Calculated properties

the gas-phase dissociative ionization e⁻ + Ta(NtBu)F2 → TaF2 + NtBu⁺ (rearranged) + 2 e⁻ | PBE0-D3(BJ)//ωB97X-D3(BJ) (remark: not checked against measurements; a ground state's spin is unsure) | thermochemical threshold Eth(0 K) 11.74 eV
gas-phase ion-pair formation e⁻ + Ru(acac)(cod) → Ru(acac)⁻ + cod⁺ + e⁻, acac: acetylacetonato, cod: 1,5-cyclooctadiene | ωB97M-V//ωB97X-D3(BJ) (remark: not checked against measurements) | thermochemical threshold Eth(0 K) 11.68 eV